hafnium nickel germanide Hf₂Ni₉Ge (P4/mmm, No. 123) by r2SCAN → single-crystal elastic constant C11 301 GPa, single-crystal elastic constant C12 150 GPa, single-crystal elastic constant C13 159 GPa, single-crystal elastic constant C33 292 GPa, single-crystal elastic constant C44 124 GPa, single-crystal elastic constant C66 114 GPa
intermetallic SrPt₂Sn₂ (C2/m, No. 12) by r2SCAN → ΔE_f -0.80 eV/atom
titanium tungsten oxide Ti₂WO₆ (C2/m, No. 12) by r²SCAN+U → compression modulus 235 GPa
sodium mercury manganese iodide Na₂HgMnI₆ (R3, No. 146) by r²SCAN+U+rVV10 → cell volume per atom 35.8 Å^3/atom
ordered PtZn₂Ga₀.₅Al₀.₅ (P6̄m2, No. 187) by r2SCAN → imaginary part of the dielectric constant due to interband transitions at 3 eV 19, imaginary part of the dielectric constant due to interband transitions at 5 eV 6.0
cesium rubidium gold fluoride CsRbAuF₆ (Cm, No. 8) by r2SCAN → ΔE_f -2.07 eV/atom
gadolinium cobalt hydride GdCoH₆ (R3̄m, No. 166) by r²SCAN shifted to the HSE06 gap → photon energy at which the direct absorption coefficient reaches 1 μm⁻¹ 3.63 eV, calculated absorption edge offset above E_g 1.05 eV, photon energy at which the direct absorption coefficient reaches 10 μm⁻¹ 3.94 eV, α at 589 nm (direct transitions only) 0.00 per μm, limiting efficiency of a 0.5-micrometre-thick solar cell based on the direct absorption spectrum 0.5 %
intermetallic YNiCu₃ (Cmcm, No. 63) by r2SCAN → imaginary part of the dielectric constant due to interband transitions at 3 eV 10, imaginary part of the dielectric constant due to interband transitions at 5 eV 7.0